{"compound": "ZrNi4Zn8", "space_group": "I4/mmm, No. 139", "method": "DFT (r2SCAN)", "imaginary part of the dielectric constant due to interband transitions at 3 eV": 13, "imaginary part of the dielectric constant due to interband transitions at 5 eV": 7.3}
{"compound": "Ta2Co3Rh3", "space_group": "Pmmm, No. 47", "method": "DFT (r2SCAN)", "DOS(EF) [per eV per atom]": 0.54}
{"compound": "SrSn3I8", "space_group": "R-3m", "method": "r2SCAN+rVV10", "cell volume per atom [Å^3/atom]": 42.1}
{"compound": "Na2ThTe3", "space_group": "C2/m, No. 12", "method": "r2SCAN+rVV10", "effective mass of electrons at an angle of 4° to [101] [mₑ]": 0.52, "me*[010] [mₑ]": 0.57, "effective mass of electrons at an angle of 5° to [10−1] [mₑ]": 1.4}
{"compound": "Mn2TiAl", "space_group": "P4/mmm, No. 123", "method": "DFT (r2SCAN)", "imaginary part of the dielectric constant due to interband transitions at 0.5 eV": 21, "imaginary part of the dielectric constant due to interband transitions at 0.75 eV": 25, "imaginary part of the dielectric constant due to interband transitions at 1 eV": 31, "imaginary part of the dielectric constant due to interband transitions at 1.25 eV": 31, "imaginary part of the dielectric constant due to interband transitions at 1.5 eV": 26, "imaginary part of the dielectric constant due to interband transitions at 2 eV": 18}
{"compound": "Ti2Mn2Sn", "space_group": "Cmmm, No. 65", "method": "DFT (r2SCAN)", "magnitude of ms(Ti) with SOC [μ_B]": 0.97, "magnitude of ms(Mn) with SOC [μ_B]": 3.21, "total spin mag. moment incl. SO coupling [μB per formula unit]": 4.10}
{"compound": "K4OF2", "space_group": "Pbam, No. 55", "method": "r2SCAN + SOC", "spin splitting of the valence band [meV]": 0.00, "coefficient α of the SOC-induced valence-band spin splitting [eV Å]": 0.00, "conduction-band spin splitting [meV]": 0.00, "coefficient α of the linear-in-k spin splitting in the conduction band [eV Å]": 0.00}
{"compound": "RbK5O3", "space_group": "C2/m, No. 12", "method": "r2SCAN+rVV10", "enthalpy of formation [eV atom⁻¹]": -1.11}
{"compound": "YAu6In2", "space_group": "C2/m, No. 12", "method": "DFT (r2SCAN)", "imaginary part of the dielectric constant due to interband transitions at 3 eV": 10, "imaginary part of the dielectric constant due to interband transitions at 5 eV": 5.6}
{"compound": "NiIn2PuO8", "space_group": "C2/m, No. 12", "method": "r2SCAN+U", "enthalpy of formation [eV atom⁻¹]": -1.82}
{"compound": "SrAgCrTe3", "space_group": "P21/m", "method": "r2SCAN+rVV10", "hydrostatic pressure coefficient of the energy gap [meV/GPa]": -9.3, "calculated band-gap deformation potential dE_g/d ln V [eV]": 0.37, "calculated logarithmic volume derivative of the minimum direct bandgap [eV]": 0.39, "logarithmic volume derivative of the magnetic moment": 0.37, "B [GPa]": 39.4}
{"compound": "CaMg4Si3", "space_group": "P4/mmm, No. 123", "method": "DFT (r2SCAN)", "CIELAB lightness L*": 76, "colour parameter a*": -2, "b* coordinate in CIELAB colour space": -3, "chroma in the CIE L*a*b* colour space": 4}